DFT results

Crystal & Space group & Case & Method & Remark & Result \\
\hline
H/Si(001)-(2×1) & - & reaction Si2H6(g) + H* → Si2H5* + H2(g) (exchange with a surface group; the molecule's Si atom gives one of its own H atoms to the leaving group, and takes the surface's) at a surface Ge atom next to Ge, 2.36 nm² cell & transition-state theory on r2SCAN+rVV10 & not checked against measurements & log10 of the rate constant of crossing the barrier in s⁻¹ (from the adsorbed state, 800 °C) 4.0 \\
Si-terminated IrSi(011) surface with one Si atom at 2.7 Å depth replaced by Ge & - & axes b < a < c & rev-vdW-DF2 & this method missed its lab check on pure metals & substitution energy (Ge taken from solid Ge, Si returned to solid Si) 0.84 eV; segregation energy (from the like site 4.5 Å deep, negative if this site is favored) 0.04 eV \\
amorphous Si3N4 with 4.3 NH2 and 4.3 NH per nm² & - & octylphosphonic acid adsorbed, 2.33 nm² cell & transition-state theory on rev-vdW-DF2//r2SCAN+rVV10 & not checked against measurements; one patch of a glass that a learned potential made; the slab has a lower form & Arrhenius activation energy of molecular desorption (250 °C) 1.72 eV; log10 of the rate constant of molecular desorption in s⁻¹ (150 °C) 1.5; log10 of the rate constant of molecular desorption in s⁻¹ (250 °C) 5.4; log10 of the rate constant of molecular desorption in s⁻¹ (350 °C) 8.1; log10 of the rate constant of molecular desorption in s⁻¹ (450 °C) 10.0 \\
GaN:As (wurtzite, 8.33% of anion sites substituted) & - & stress-free, Ga48N44As4 cell & DFT-HSE06 & not checked against measurements & lattice constant a 3.250 Å; lattice constant c 5.286 Å \\
dried amorphous SiO2, with strained, exposed Si and 1.4 free OH per nm² & - & C atom (in CH3O; bonded to 3 H and O) of reacted Hf(OMe)4 (split into C3H9HfO3 (on O and Si) and CH3O (on Si)), coverage 0.69 per nm² & HSE06 ΔSCF on r2SCAN+rVV10 geometries & its lab check passed, but had no case like this; one small patch, and a learned potential made the glass; the surface is metastable, as it has a lower form; other products may be lower & core-level C 1s binding energy (from the vacuum level of the adsorbate-free surface, calibrated to one measured line) 291.93 eV \\
acac(ads) → CH₃C(O)CC(CH₃)O(ads) + H(ads) on RhAl(110) with mixed Al/Rh termination & - & acac: acetylacetonate & r2SCAN+rVV10//rev-vdW-DF2 & the same calculation in rev-vdW-DF2 missed its lab check & activation barrier from the adsorbed reactant 0.50 eV \\
intermetallic La₅Ru₂ & C2/c, #15 & r2SCAN structure, axes b < c < a & LAK + Boltzmann transport with a constant mean free path & not checked against measurements & transverse orbital magnetoresistance Δρ/ρ (averaged over three axes, with field times mean free path at 100 T nm) 6.2 %; transverse orbital magnetoresistance Δρ/ρ (averaged over three axes, with field times mean free path at 1000 T nm) 120 %; longitudinal orbital magnetoresistance Δρ/ρ (averaged over three axes, with field times mean free path at 100 T nm) 3.3 %; longitudinal orbital magnetoresistance Δρ/ρ (averaged over three axes, with field times mean free path at 1000 T nm) 45 % \\
wurtzite Al₀.₆₇Sc₀.₃₃N doped with Zn on 12.5% of cation sites and charge-compensated by vacancies on 4.17% of the N sites & - & stress-free, one quasi-random Al26Sc16Zn6N46 cell & r2SCAN+rVV10 & - & longitudinal sound speed along c at open circuit 7.96 km/s \\
HfZrO4 & Cmmm & La on Hf's site & DFT-HSE06 & a lower state may be missing; a charge may not be stable; not checked against measurements & emission width at 300 K (electron capture at charge 0) 0.72 eV \\
rocksalt MgO/CaO (110) superlattice & - & 2 and 2 cation planes in turn, stress-free, space group Pmmn, pseudocubic axes a ≤ b, single domain at 0 K and fixed strain & DFT (LDA) & not checked against measurements; r2SCAN+rVV10 misses the rise in permittivity seen in real (Be,Mg)O films & lowest principal static permittivity 12.1; middle principal static permittivity 12.7; highest principal static permittivity 35.0 \\
reaction SiClI* → SiCl* + I* on Ru/Si-terminated CsCl-type RuSi(110) & - & - & harmonic transition-state theory on RPBE//rev-vdW-DF2 & - & log10 of the forward rate constant in s⁻¹ (200 °C) 11.3; log10 of the forward rate constant in s⁻¹ (300 °C) 11.5; log10 of the forward rate constant in s⁻¹ (400 °C) 11.6; log10 of the backward rate constant in s⁻¹ (300 °C, per site at unit coverages) 8.8 \\
an extra H atom in amorphous Ti35Al15N50 & - & in one cell, at the highest saddle of the easiest endless path, with nearby atoms Ti 1.69, Al 1.88, N 2.06 Å away & DFT-r2SCAN & a learned potential made the glass; no mode is imaginary here, as the unstable one also moves the host & vibrational frequency of H in the fixed host (lowest of three modes) 458 cm⁻¹; vibrational frequency of H in the fixed host (middle of three modes) 1268 cm⁻¹; vibrational frequency of H in the fixed host (highest of three modes) 1755 cm⁻¹ \\
reaction [In(NH₃)₃(H₂O)₃]³⁺ ⇌ [In(NH₃)₃(OH)(H₂O)₂]²⁺ + H⁺ in aqueous solution & - & - & PBE0-D3(BJ)/SMD//B3LYP-D4 with 12 explicit outer waters & the same calculation in ωB97M-V/SMD missed its lab check; the method's mean absolute error on like measurements is 2.2 log units & pKa at 25 °C 2.7 \\
formation of Mo(NH)(PF₃)₃* and H* from Mo(NH₂)(PF₃)₃* on the Mo/N-terminated β-Mo₂N(001) slab & - & - & RPBE//rev-vdW-DF2 & - & activation barrier from the adsorbed reactant 1.47 eV \\
isolated slab with 4 metal-atom layers built from bulk P42/nmc HfO₂ in the (101) orientation & - & indexed on a 3.6 × 3.6 × 5.2 Å cell, bare & r2SCAN+rVV10 & this method missed its lab check & change from the bulk in the spacing between cation layers 1 and 2 (counted from the surface, mean of both faces) -2.0 %; change from the bulk in the spacing between cation layers 2 and 3 (counted from the surface, mean of both faces) -0.3 % \\
the reaction Rh(Me-amd)* + H* → Rh* + HMe-amd* on Si-terminated MnP-type RhSi(011) (axes b < a < c) & - & HMe-amd: N,N'-dimethylacetamidine, Me-amd: N,N'-dimethylacetamidinate & r2SCAN+rVV10//rev-vdW-DF2 & the same calculation in rev-vdW-DF2 missed its lab check; the saddle is only one stage's, and another may be higher; DFT didn't follow the whole path & activation barrier from the separately adsorbed reactants 0.88 eV \\